{"compound": "orthorhombic Sr2Si", "space_group": "Pnma", "method": "r²SCAN", "static relative permittivity": 25.0}
{"compound": "Zr4RhCu", "space_group": "No. 125", "method": "isotropic Eliashberg theory in PBEsol", "Tc (isotropic Migdal–Eliashberg) [K]": 1.5}
{"compound": "Bi2UO6", "space_group": "No. 164", "method": "HSE06", "computed band gap [eV]": 2.63}
{"compound": "Ti5Si3", "space_group": "No. 193", "method": "r²SCAN", "ρ [g/cm³]": 4.38, "energy above the lowest-energy combination of other phases [meV/atom]": -37, "cohesion energy [eV atom⁻¹]": 5.48, "electronic density of states at the Fermi level N(EF) [per eV per atom]": 0.49, "observed": "density 4.31 g/cm³ (hexagonal)"}
{"compound": "hexagonal CsMgCl3", "method": "r²SCAN", "remark": "without LO-TO splitting", "highest phonon wavenumber at q = 0 (without LO–TO splitting) [cm^-1]": 380}
{"compound": "YSBr", "space_group": "Pmmn", "method": "HSE06", "computed Eg (direct) [eV]": 3.92}
{"compound": "Li3BP2O8", "space_group": "P-1", "method": "r²SCAN", "ρ [g/cm³]": 2.64, "energy above the lowest-energy combination of other phases [meV/atom]": 12, "cohesion energy [eV atom⁻¹]": 5.42, "observed": "density 2.637 g/cm³ (triclinic, X-ray density)"}
{"compound": "LaThPd2Si6", "space_group": "No. 99", "method": "r²SCAN", "formation enthalpy [eV atom⁻¹]": -0.68}
{"compound": "ZnBeP2Se6", "space_group": "R3", "method": "r2SCAN+rVV10", "net magnetic moment μ [μB/atom]": 0.00}
{"compound": "T2-Ta5SiB2", "method": "r2SCAN, for the best-conducting or the mean polarisation", "remark": "above a zero of ε1 at 0.64 eV that is too damped to count", "energy ħω_pl of the lowest plasma resonance (highest-conductivity or mean polarisation) [eV]": 22.53}
{"compound": "Fe3PdN", "space_group": "Pm-3m", "method": "GGA-PBEsol", "mean spin polarization of the phonon-limited electrical conductivity [%]": 32, "maximum current spin polarization in any direction (electron–phonon scattering only) [%]": 32, "magnitude of the mean spin polarization P of the phonon-limited conductivity [%]": 32, "electrical resistivity due to phonon scattering at 300 K along the least resistive direction [μΩ-cm]": 30.99}
{"compound": "LiGaH4", "space_group": "No. 13", "method": "r2SCAN+rVV10", "ρ [g/cm³]": 2.08, "energy above the lowest-energy combination of other phases [meV/atom]": 44, "cohesion energy [eV atom⁻¹]": 2.45}
{"compound": "CsSbO2", "space_group": "No. 15", "method": "the Bethe-Salpeter equation (on r2SCAN's bands)", "BSE binding energy of the lowest singlet exciton [eV]": 0.931, "splitting between the lowest singlet and the lowest bright exciton [meV]": 494, "E(first non-dark singlet) − E(S1) [meV]": 494, "total oscillator strength of the lowest bright exciton [per nm³]": 0.23, "oscillator strength f of the lowest-energy bright exciton, maximized over light polarization [per nm³]": 0.7, "singlet–triplet energy gap ΔEST [meV]": 484.0}
{"compound": "YBe2Al2", "space_group": "No. 74", "method": "r²SCAN", "ρ [g/cm³]": 3.41, "energy above the lowest-energy combination of other phases [meV/atom]": 161, "cohesion energy [eV atom⁻¹]": 4.01, "electronic density of states at the Fermi level N(EF) [per eV per atom]": 0.35}
{"compound": "Sc(CN2)F", "space_group": "C2/c", "method": "HSE06", "formation enthalpy [eV atom⁻¹]": -1.68}
{"compound": "MgPtAs", "space_group": "No. 216", "method": "r²SCAN", "formation enthalpy [eV atom⁻¹]": -0.67}
{"compound": "Ti6Ru5Cu3", "space_group": "No. 123", "method": "GGA-PBE", "formation enthalpy [eV atom⁻¹]": -0.54}
{"compound": "TlBF4", "space_group": "I41/amd", "method": "r²SCAN", "ε_inf": 2.18, "lowest zone-center optical phonon frequency [cm^-1]": 14, "maximum zone-center phonon frequency with LO-TO splitting [cm^-1]": 1151}
{"compound": "CaMgGe", "space_group": "No. 129", "method": "r2SCAN+rVV10", "atomic volume [Å³ per atom]": 23.4}
{"compound": "La2Al3Ge4", "space_group": "Cmce", "method": "a learned potential, quasi-harmonic to first order, on a structure that the potential relaxed and DFT didn't", "average linear thermal expansion coefficient at 300 K (machine-learning potential) [ppm/°C]": 16.8, "mean Grüneisen constant at 300 K using a machine-learned force field": 2.04, "constant-volume temperature derivative of pressure at 300 K from a machine-learned force field [MPa/K]": 3.88, "axial thermal expansivity along a at T = 300 K using a machine-learned force field [ppm/°C]": 15.9, "linear thermal expansion coefficient along the b axis at 300 K from a machine-learned potential [ppm/°C]": 15.7, "linear thermal expansion coefficient αc at 300 K calculated with a machine learning interatomic potential [ppm/°C]": 18.8}
{"compound": "Li5Zn4Si4", "space_group": "No. 160", "method": "r2SCAN+rVV10", "atomic volume [Å³ per atom]": 15.1}
{"compound": "rhombohedral K2Sn2O3", "space_group": "R-3m", "method": "HSE06", "computed band gap [eV]": 1.73}
{"compound": "LaHI2", "space_group": "P63/mmc", "method": "r2SCAN+D4", "ρ [g/cm³]": 5.36, "energy above the lowest-energy combination of other phases [meV/atom]": -77}
{"compound": "BaCrSe2", "space_group": "Cmcm", "method": "r²SCAN", "atomic volume [Å³ per atom]": 28.9}